Formula	Space group	System	Theory	Result
Sr2CuAuO4	P4/mmm, #123	-	r2SCAN meta-GGA	density of states within about 0.2 eV of the Fermi level 0.600 states/eV per atom; spin polarisation near the Fermi level -51.18 %; largest spin moment on one atom 0.099 μB
zeta′-Au5Sn	-	-0.75% uniaxial strain along [0001]	TASK	density of states within about 0.2 eV of the Fermi level 0.258 states/eV per atom